Computed values

## Al5P4As (No. 82), (100) slab, 13.1 Å film
PBE+D3(BJ) results
EA: 4.67 eV

## CaMn2PAs (No. 156), (11-20) slab, 7.5 Å film
DFT-LDA results
avg. NN distance rNN: 2.344 Å
height difference between the highest and lowest nuclei in the film: 6.049 Å
shortest interatomic distance: 2.207 Å

## TaTiSi2 (No. 26)
DFT (PBEsol) results
lattice constant a: 3.688 Å
lattice constant b: 4.976 Å
c-axis lattice parameter: 6.420 Å
D_calc: 8.034 g/cm^3
avg. NN distance rNN: 2.475 Å
shortest interatomic distance: 2.391 Å

## InAlSb2 (No. 115), Te_Sb, 1 in 16
r2SCAN meta-GGA results
lattice constant a: 4.507 Å
c-axis lattice parameter: 6.419 Å
average distance from the dopant site to its 4 nearest neighbors: 2.864 Å
atomic volume change ΔΩ/Ω0: 1.207 %

## Cu3Au-type MnNi3, Al_Ni, 4.17% Al
DFT (PBEsol) results
total magnetic moment per cell: 35.37 Bohr magnetons
highest spin magnetic moment among all atomic sites: 3.107 Bohr magnetons

## GaAl4P5 (No. 8), As_P (site 3 of 5), 1 in 15
SevenNet-0+D3(BJ) (machine-learned potential) results
substitution energy E_sub: 0.29 eV

## HgZnSe2 (R3m), (11-20) surface, 10.4 Å film
HSE06 hybrid DFT results
ionization potential: 6.02 eV

## TaNbC2 (No. 187), Cl_C (next to 3 Nb and 2 Ta), 1 in 16
DFT-LDA results
electronic DOS in a window of about ±0.4 eV centered on the Fermi energy: 0.378 states/eV per atom

## SnOS (No. 198), (001) slab, 8.6 Å film
MACE-MPA-0+D3(BJ) (machine-learned potential) results
E_surf: 1.22 J m⁻²

## tetragonal iron telluride (No. 129), 2D slab, 2 layers
optB88-vdW results
calculated Eg: 0.00 eV

## InAlAsSb (R3m), neutral In-on-Al antisite, 28-atom cell
DFT (PBE) results
electronic DOS in a window of about ±0.4 eV centered on the Fermi energy: 0.069 states/eV per atom

## Ga2In3As5 (No. 8), V_Ga^× (site 1 of 2), 40-atom cell, from the pure elements
r2SCAN meta-GGA results
remark: doubtful
formation enthalpy: 3.49 eV

## silica (No. 33), (100) slab, 10.2 Å film
DFT (PBEsol) results
calculated Eg: 2.38 eV
experimental value: bulk SiO2 (amorphous, fused silica): band gap 9.0 eV (298 K)

## CoNi3Si8 (No. 221)
PW91 results
electronic DOS in a window of about ±0.4 eV centered on the Fermi energy: 0.219 states/eV per atom

## InGaO3 (No. 155), N_O (next to 2 Ga), 1 in 24
PBE0@PBE results
remark: doubtful
calculated widest band gap in the vicinity of the Fermi level: 2.875 eV
experimental value: undoped InGaO3 (β-Ga2O3 type, C2/m): band gap 3.3 eV (approximate)

## C54 TiGe2 (Fddd), Hf substituting for Ti, 12.5% Hf
SCAN results
electronic DOS in a window of about ±0.4 eV centered on the Fermi energy: 0.364 states/eV per atom

## HgZnTe2 (No. 156), (11-20) slab, 8.9 Å film
DFT (PBEsol) results
E_surf: 0.18 J m⁻²

## Mg2GeSiN4 (No. 4), V_Mg^× (site 1 of 2), 32-atom cell
DFT (PBEsol) results
average outward movement of the atoms coordinating the defect site: 0.175 Å
max. displacement of host atoms: 0.265 Å

## Co3Al4 (No. 12), (110) slab, 10.9 Å film
DFT (PBEsol) results
electronic DOS in a window of about ±0.2 eV centered on the Fermi energy: 1.000 states/eV per atom

## CdHgSSe (No. 156), (11-20) slab, 8.6 Å film
vdW-DF-cx results
ionization potential: 5.84 eV

## Zr3TiLi4 (No. 107)
DFT (PBEsol) results
D_calc: 3.582 g/cm^3
avg. NN distance rNN: 2.968 Å
lattice constant a: 4.228 Å
c-axis lattice parameter: 18.12 Å
average bond length from Zr to its 12 closest atoms: 3.065 Å
average bond length from Ti to its 12 closest atoms: 3.047 Å

## half-Heusler ScNiSb (F-43m), (110) surface, 4.3 Å film
DFT (PBEsol) results
calculated smallest direct gap: 0.433 eV

## Co4SiGe3 (No. 146), under -1% of biaxial strain in the (0001) plane ({111} on the underlying cubic axes)
DFT (PBEsol) results
calculated energy separation between the highest filled and lowest empty states: 0.000 eV

## AgCuSn (I4/mmm), (001) surface, 18.9 Å film
DFT (PBEsol) results
electronic DOS in a window of about ±0.2 eV centered on the Fermi energy: 0.323 states/eV per atom